Computed values

[HSE06] Ni2Te (Cmcm), +1% biaxial strain in the (010) plane: calculated energy band gap = 0.00 eV
[DD-r2SCANH+SOC] Zr₄Se₇S (Cm): calculated energy band gap = 0.95 eV